DFT results

Calculations on Mg1 Pb1 Se2 (space group Cm) with DFT-PBEsol yield a calculated band gap Eg of 0.96 eV.
With DD-r2SCANH, we obtain for O4 Sn3 Zn1 (space group Amm2) a calculated band gap Eg of 1.69 eV.